DFT results

Formula  Symmetry  Case  Functional  Remark  Result
tetragonal YCoGe  No. 129  neutral vacant germanium site (Va(Ge)), 24-atom cell  r2SCAN+rVV10  -  DOS near EF (about ±0.4 eV) 0.686 states/eV per atom
In2GaTeSe2  -  neutral vacant gallium site (Va(Ga)) (next to 1 In and 3 Te) in a sheet, 36-atom cell  HSEsol  doubtful  electron affinity (EA) 5.53 eV
monoclinic MnTiVS4  No. 8  -  PET-OMat-S (machine-learned potential)  -  E_f -1.02 eV/atom
TaNb5W  Cm  -  PET-OMAD-S (machine-learned potential)  -  polycrystalline transverse sound velocity 1.664 km s⁻¹; Debye temperature from elastic constants 217.3 K
tetragonal Hf2Zr4AgAu  No. 123  -  SevenNet-l3i5 (machine-learned potential)  -  cell volume per atom 21.6 Å³/atom
monoclinic Fe2Co3Al  No. 10  -  OFR2  -  DOS near EF (about ±0.4 eV) 0.420 states/eV per atom; near-EF spin polarization -9.06 %; largest atomic spin magnetic moment 2.838 μ_B
(11-20)-oriented delta-Al3Ni2 surface  No. 164  6.0 Å film  HSE06 hybrid DFT  -  calculated E_gap 0.00 eV
trigonal Ir2Cu3Al3  No. 156  neutral vacant iridium site (Va(Ir)) (next to 4 Al and 7 Cu), 32-atom cell, from the pure elements  optB88-vdW  doubtful: it includes the strain energy of another functional's geometry  formation energy 1.17 eV
(110)-oriented orthorhombic MnCoO4 surface  No. 74  4.0 Å film  DFT-LDA  -  net spin moment 0.33 μB per atom
ordered Hf0.75Zr0.25Se0.25Te1.75  -  tantalum incorporated on the hafnium sublattice (Ta(Hf)) (site 1 of 3) in a sheet, 1 in 12  r2SCAN meta-GGA  -  lattice parameter a 3.955 Å; length of lattice vector b 13.71 Å; distance between the outermost atomic planes 3.630 Å; mean dopant–neighbour distance over the 6 closest atoms 2.796 Å; ΔA_atom/A_atom -1.491 %
Rb2SrZn2Se2S2  Cm  -  revTPSS  doubtful: it includes the strain energy of another functional's geometry  E_f -1.24 eV/atom
MgCd3Hg3S7  P1  Cu substituting for Cd (site 1 of 3), 1 in 6  r2SCAN meta-GGA  -  substitutional energy 1.69 eV
orthorhombic Hf3SiN  No. 63  -  r2SCAN meta-GGA  -  DOS near EF (about ±0.2 eV) 0.373 states/eV per atom
Sc2PAs  R-3m  Se substituting for P, 1 in 13  HSE06 hybrid DFT  doubtful  substitutional energy -1.02 eV
(11-20)-oriented rhombohedral AgMnSe2 surface  No. 160  7.3 Å film  optPBE-vdW  not the ground state  DOS near EF (about ±0.2 eV) 0.319 states/eV per atom; near-EF spin polarization 79.09 %; largest atomic spin magnetic moment 3.722 μ_B
(101)-oriented tetragonal BaNiSi surface  No. 129  11.1 Å film  rMS-RPBEl  -  electron work function 2.92 eV